Simulation summary

Formula	Space group	Method	TCR at room temperature [% per K]	Resistivity ρ at T = 77 K [uOhm cm]	Lowest 8 nm nanowire resistivity among the three axes at room temperature [uOhm cm]	300 K current-weighted mean free path of conduction electrons [nm]	Drude lifetime τD at room temperature [fs]	Electronic contribution to the thermal conductivity at room temperature (Wiedemann–Franz law) [W/m-K]
BaIn2SnZn	I4mm	PBEsol with spin–orbit coupling	0.34	6.5	60	12	14	24
CaC2-type lanthanum carbide	-	DFT (r2SCAN)	0.39	2.3	21	8.4	9.2	45
Ba3Pd2Zn2	Immm	DFT (r2SCAN)	0.34	13	64	4.7	9.1	13
Mo2PtRh	Pmm2	DFT (r2SCAN)	0.37	1.4	15	8.6	12	63
Ca2Pt3Si4Zn	P-4m2	PBEsol with spin–orbit coupling	0.37	4.5	33	5.4	7.8	28
high-temperature Ir2LaSi2	-	PBEsol with spin–orbit coupling	0.37	7.5	42	3.9	8.3	17
HfMoP	P-62m	PBEsol with spin–orbit coupling	0.39	6.1	43	6.1	17	15
Al2Au2Sr	P4/nmm	PBEsol with spin–orbit coupling	0.35	6.1	35	5.1	8.0	24